{"formula": "amorphous In2O3", "case": "In atom (bonded to 7 O at 2.19 to 2.42 Å), defect-free, quenched sample 4", "xc": "r2SCAN", "remark": "such values missed their lab check, which had only other elements; a learned potential made the glass; the sign means little, as η is near 1", "¹¹⁵In nuclear quadrupole coupling constant (C_Q) [MHz]": 150, "quadrupolar asymmetry parameter η_Q": 0.91}
{"formula": "amorphous In-Ga-Zn oxide (In:Ga:Zn = 2:2:1)", "case": "In atom (bonded to 5 O and 1 H; to 6 O without the defect; 2.00 Å from the defect) at interstitial H (charge -1; as H on metal; nearest metals In at 1.9 Å, In at 2.0 Å, Ga at 2.6 Å, Ga at 3.1 Å and In at 3.1 Å)", "xc": "HSE06 on r2SCAN geometries", "remark": "such values missed their lab check, which had only other elements; a learned potential made the glass; usually not the lowest form at this charge", "¹¹⁵In nuclear quadrupole coupling constant (C_Q) [MHz]": -209}
{"formula": "InGaZnO4 (amorphous, low density, 5.24 g/cm³)", "case": "In atom (bonded to 5 O; 3.61 Å from the defect) at interstitial H (charge -1; as a hydroxyl; nearest metals Zn at 2.5 Å, In at 2.5 Å, In at 2.6 Å, Zn at 2.6 Å and In at 3.6 Å)", "xc": "r2SCAN", "remark": "such values missed their lab check, which had only other elements; a learned potential made the glass; metals trap two of the electrons, and in HSE06 such forms are almost never as stable as charge +1; includes a lasting rearrangement of the glass", "¹¹⁵In nuclear quadrupole coupling constant (C_Q) [MHz]": -370, "quadrupolar asymmetry parameter η_Q": 0.37}
{"formula": "amorphous InGaZnO_x (In/Ga/Zn molar ratio 2/1/1)", "case": "In atom (bonded to 6 O at 2.16 to 2.29 Å), defect-free, quenched sample 2", "xc": "LAK on r2SCAN geometries", "remark": "such values missed their lab check, which had only other elements; a learned potential made the glass", "¹¹⁵In nuclear quadrupole coupling constant (C_Q) [MHz]": 132}
{"formula": "amorphous InGaZnO_x (In/Ga/Zn molar ratio 3/1/2)", "case": "In atom (bonded to 5 O; to 6 O without the defect; 2.47 Å from the defect) at an O vacancy holding two H (charge +2; as one H on metal and a hydroxyl; the missing O was bonded to 4 In; nearest metals In at 2.0 Å, In at 2.2 Å, In at 2.3 Å, In at 2.5 Å and Ga at 3.5 Å)", "xc": "HSE06 on r2SCAN geometries", "remark": "such values missed their lab check, which had only other elements; a learned potential made the glass; includes a lasting rearrangement of the glass", "¹¹⁵In nuclear quadrupole coupling constant (C_Q) [MHz]": 187}
{"formula": "amorphous indium zinc oxide with an atomic In:Zn ratio of 2:1", "case": "In atom (bonded to 5 O at 2.10 to 2.18 Å), defect-free, quenched sample 2", "xc": "r2SCAN", "remark": "such values missed their lab check, which had only other elements; a learned potential made the glass", "¹¹⁵In nuclear quadrupole coupling constant (C_Q) [MHz]": -108, "quadrupolar asymmetry parameter η_Q": 0.59}
{"formula": "amorphous InGaZnO_x (In/Ga/Zn molar ratio 1/1/4)", "case": "In atom (bonded to 4 O and 1 H; to 5 O without the defect; 2.20 Å from the defect) at an O vacancy holding one H (charge +1; as H on metal; the missing O was bonded to 1 In and 3 Zn; nearest metals Zn at 1.7 Å, Zn at 1.9 Å, In at 2.2 Å, Zn at 2.5 Å and Ga at 3.6 Å)", "xc": "r2SCAN", "remark": "such values missed their lab check, which had only other elements; a learned potential made the glass", "¹¹⁵In nuclear quadrupole coupling constant (C_Q) [MHz]": -241, "quadrupolar asymmetry parameter η_Q": 0.75}
{"formula": "amorphous In-Ga-Zn oxide (In:Ga:Zn = 4:2:3)", "case": "In atom (bonded to 6 O at 2.09 to 2.33 Å), defect-free, quenched sample 3", "xc": "LAK on r2SCAN geometries", "remark": "such values missed their lab check, which had only other elements; a learned potential made the glass", "¹¹⁵In nuclear quadrupole coupling constant (C_Q) [MHz]": 211}
{"formula": "amorphous In-Ga-Zn oxide (In:Ga:Zn = 5:1:6)", "case": "In atom (bonded to 5 O; 3.84 Å from the defect) at an O vacancy (charge +2; the missing O was bonded to 1 In and 3 Zn; nearest metals Zn at 1.8 Å, Zn at 2.4 Å, Zn at 2.5 Å, Zn at 2.9 Å and In at 3.2 Å)", "xc": "LAK on r2SCAN geometries", "remark": "such values missed their lab check, which had only other elements; a learned potential made the glass", "¹¹⁵In nuclear quadrupole coupling constant (C_Q) [MHz]": 261}
{"formula": "amorphous InGaZnO_x (In/Ga/Zn molar ratio 1/1/2)", "case": "In atom (bonded to 6 O at 2.11 to 2.36 Å), defect-free, quenched sample 1", "xc": "r2SCAN", "remark": "such values missed their lab check, which had only other elements; a learned potential made the glass", "¹¹⁵In nuclear quadrupole coupling constant (C_Q) [MHz]": -183, "quadrupolar asymmetry parameter η_Q": 0.51}
{"formula": "amorphous InGaZnO_x (In/Ga/Zn molar ratio 4/1/1)", "case": "In atom (bonded to 6 O; to 5 O without the defect; 2.34 Å from the defect) at interstitial H (charge -1; as a hydroxyl; nearest metals In at 2.3 Å, Zn at 2.4 Å, In at 2.5 Å, Zn at 2.5 Å and In at 2.7 Å)", "xc": "HSE06 on r2SCAN geometries", "remark": "such values missed their lab check, which had only other elements; a learned potential made the glass; it may ionize in a larger cell; metals trap two of the electrons, and in HSE06 such forms are almost never as stable as charge +1; the sign means little, as η is near 1", "¹¹⁵In nuclear quadrupole coupling constant (C_Q) [MHz]": -257}
{"formula": "amorphous indium gallium oxide with an atomic In:Ga ratio of 3:1", "case": "In atom (bonded to 6 O; 3.71 Å from the defect) at an O vacancy holding one H (charge -1; as H on metal; the missing O was bonded to 2 In and 2 Ga; nearest metals Ga at 2.0 Å, In at 2.2 Å, In at 2.4 Å, Ga at 2.5 Å and Ga at 3.3 Å)", "xc": "LAK on r2SCAN geometries", "remark": "such values missed their lab check, which had only other elements; a learned potential made the glass; it may ionize in a larger cell; metals trap two of the electrons, and in HSE06 such forms are almost never as stable as charge +1; includes a lasting rearrangement of the glass", "¹¹⁵In nuclear quadrupole coupling constant (C_Q) [MHz]": 172}
{"formula": "amorphous In-Ga oxide (In:Ga = 1:1)", "case": "In atom (bonded to 5 O; 3.87 Å from the defect) at an O vacancy holding one H (charge -1; as H on metal; the missing O was bonded to 4 In; nearest metals In at 2.1 Å, In at 2.3 Å, In at 2.3 Å, In at 2.6 Å and Ga at 3.1 Å)", "xc": "HSE06 on r2SCAN geometries", "remark": "such values missed their lab check, which had only other elements; a learned potential made the glass; it may ionize in a larger cell; metals trap two of the electrons, and in HSE06 such forms are almost never as stable as charge +1", "¹¹⁵In nuclear quadrupole coupling constant (C_Q) [MHz]": -131}
{"formula": "amorphous indium zinc oxide with an atomic In:Zn ratio of 1:1", "case": "In atom (with a share of the trapped electrons; neighbours O at 2.13, 2.18, 2.18 and 2.45 Å; nearest metal In at 2.80 Å; 5.24 Å from the defect) at interstitial H (charge -1; as a hydroxyl; nearest metals In at 2.6 Å, In at 2.6 Å, Zn at 2.7 Å, In at 2.7 Å and Zn at 2.7 Å)", "xc": "LAK on r2SCAN geometries", "remark": "such values missed their lab check, which had only other elements; a learned potential made the glass; the structure isn't a minimum in HSE06; it may ionize in a larger cell; metals trap two of the electrons, and in HSE06 such forms are almost never as stable as charge +1; includes a lasting rearrangement of the glass", "¹¹⁵In nuclear quadrupole coupling constant (C_Q) [MHz]": -260, "quadrupolar asymmetry parameter η_Q": 0.32}